r2SCAN+rVV10 gives the NbN/Ga0.67Sc0.33N/NbN stack in short circuit ((0001)-oriented wurtzite film, N-terminated (111) electrodes) (8 cation planes in the film, cation-ordered with zigzag chains of the minority species, lattice mismatch taken up by straining the rock-salt NbN, sharp-interface monodomain model) (remark: not checked against measurements; the electrode is strained by up to 6.2%; an electrode reconstructed) a fraction of the bulk out-of-plane polarization retained at the center of the film of 99 %. r2SCAN+rVV10 predicts that a short-circuited Ru(0001)/Hf0.5Zr0.5O2(111)/Ru(0001) capacitor with a polar Pca2_1 film (6 cation planes thick, ordered alloy, hcp Ru strained to fit the film, abrupt single-domain model, polarization counted from cubic fluorite, with 1/2 O removed and 1/2 N added for each outermost cation at its top interface, polarized away from the top interface) (remark: not checked against measurements) has a fraction of the bulk out-of-plane polarization retained at the center of the film of 112 %. r2SCAN+rVV10 gives a tetragonal PbTiO3(001) film (space group P4mm) between two short-circuited SrO-terminated SrRuO3(001) electrodes (TiO2-terminated film of 21 cation planes, cubic perovskite SrRuO3 electrodes coherently strained to the film, sharp interfaces, monodomain) (remark: not checked against measurements; carriers spilled into the film in r2SCAN+rVV10, so barriers and fields reflect a pinned band edge, not the interface) a fraction of the bulk out-of-plane polarization retained at the center of the film of 58 %. r2SCAN+rVV10 gives a shorted FeCAP made of (001)-oriented Pca21 HfO2 and (111)-oriented, carbon-terminated TaC electrodes (8 cation planes thick, rock-salt TaC strained to fit the film, single domain, polarization counted from cubic fluorite) (remark: not checked against measurements; an electrode reconstructed; an interface reacted) a fraction of the bulk out-of-plane polarization retained at the center of the film of 116 %. r2SCAN+rVV10 gives a shorted capacitor of wurtzite AlN (0001) between Ag(111) electrodes (8 cation planes thick, fcc Ag strained to fit the film, abrupt single-domain model) (remark: not checked against measurements; the electrode is strained by up to 5.3%; an electrode reconstructed) a fraction of the bulk out-of-plane polarization retained at the center of the film of 97 %. r2SCAN+rVV10 predicts that a short-circuited W(110)/Hf0.5Zr0.5O2(001)/W(110) capacitor with a polar Pca2_1 film (8 cation planes thick, ordered alloy, bcc W strained to fit the film, abrupt single-domain model, polarization counted from cubic fluorite, with 1/2 O removed and 1/2 N added for each outermost cation at its top interface, polarized away from the top interface) (remark: not checked against measurements) has a fraction of the bulk out-of-plane polarization retained at the center of the film of 107 %. r2SCAN+rVV10 gives a shorted capacitor of tetragonal (P4mm) KNbO3 (001) between Ir(001) electrodes (17 cation planes thick, ending in NbO2, fcc Ir strained to fit the film, abrupt single-domain model) (remark: not checked against measurements; carriers spilled into the film in r2SCAN+rVV10, so barriers and fields reflect a pinned band edge, not the interface) a fraction of the bulk out-of-plane polarization retained at the center of the film of 68 %. r2SCAN+rVV10 predicts that a short-circuited RhAl/KNbO3/RhAl (001) heterostructure with Rh-terminated RhAl and with KNbO3 in the tetragonal P4mm phase (KO-terminated film of 17 cation planes, RhAl electrodes (CsCl structure) coherently strained to the film, sharp interfaces, monodomain) (remark: not checked against measurements; the electrode is strained by up to 5.6%; carriers spilled into the film in r2SCAN+rVV10, so barriers and fields reflect a pinned band edge, not the interface) has a fraction of the bulk out-of-plane polarization retained at the center of the film of 67 %.